DFT results

According to DFT-r2SCAN, C6 Nb1 Ti5 in P2/m, No. 10 has a N(E) within ~0.4 eV of EF of 0.198 states/eV per atom.
According to r2SCAN+SOC, the Rh1 Sc3 (0 1 0) surface in Pnma, No. 62 (t_film = 4.2 Å) has a calculated Eg of 0.0 eV. In the lab, bulk Rh1 Sc3 (phase not stated) shows a band gap of 0 eV (a metal, no gap).
At the DFT-HSE06 level, W2TiVO8 in Pmm2 shows a max. atomic spin moment ms of 2.007 Bohr magnetons.
At the rVV10 level, neutral V_Ag (site 6 of 7) in Ag14 Ga1 Sn1 in Amm2, No. 38 (supercell of 32 atoms) shows a N(E) within ~0.4 eV of EF of 0.290 states/eV per atom.
At the DFT-HSE06 level, Au1 Rh2 Y2 in P4/mbm, No. 127 (remark: doubtful: it includes the strain energy of another functional's geometry) shows a formation energy of -0.9 eV per atom.
According to HLE17, Fe4Pt2Pd3 in C2/m has a net spin moment of 1.6 Bohr magnetons per atom.
According to DFT-HSE06, the Ag2 Hg1 Se1 Si1 Te3 (0 1 0) surface in Cm, No. 8 (t_film = 4.4 Å) has a mean nearest-neighbour distance of 2.519 Å, a distance between the top and bottom atomic planes of the slab of 4.076 Å and a minimum interatomic distance of 2.302 Å.
According to DFT-PBEsol, Cd substituting for In in Ni3InN in Pm-3m (1 in 8) has a N(E) within ~0.4 eV of EF of 0.501 states/eV per atom.
According to DFT-PBEsol, Pt_Ni in Ni2 Pd1 in Immm, No. 71 (10% Pt doping) has an a-axis length of 2.620 Å, a b lattice parameter of 3.574 Å, a unit-cell parameter c of 7.842 Å, a ⟨dNN⟩ (dopant site, 12-fold coordination) of 2.614 Å and a relative change in mean atomic volume of 2.841 %.
At the DFT (LDA) level, Bi_Sb in Rh5 Sb4 Sr2 in Fmmm, No. 69 (sublattice concentration 1/12) shows a N(E) within ~0.4 eV of EF of 0.573 states/eV per atom.
At the DFT-HSE06 level, Hg substituting for Ga in YPd8Ga4 in C2/m (1 in 8) shows a N(E) within ~0.4 eV of EF of 0.319 states/eV per atom.
According to PET-OMat-S (machine-learned potential), C1 Fe2 Si2 Zr2 in C2/m, No. 12 has a Voigt–Reuss–Hill shear modulus of 110.3 GPa, an aggregate Young's modulus Y (VRH) of 274.8 GPa, a Poisson's ratio (Voigt–Reuss–Hill average) of 0.246, a longitudinal wave speed cL in a polycrystal of 7.213 km s⁻¹, a shear sound speed (polycrystalline) of 4.187 km s⁻¹ and a θD from elastic constants of 578.6 K.